Compound; Space group; Case; Functional; Remark; ΔE_B(O 1s) relative to the same site in the perfect lattice [eV]; O 1s core-level shift with respect to the site-averaged pristine bulk value [eV]
IGZO; P2/m; pair made of a Ga-on-Zn antisite defect and a missing In atom, Ga and Zn ordered in rows, charge -2, on the In site with 6 O at 2.15 to 2.21 Å, atom: O with 1 Zn at 1.88 Å and 2 In at 2.06 Å, 2.4 Å from the defect; HSE06 ΔSCF on r2SCAN geometries; such values missed their lab check; -1.63; -1.87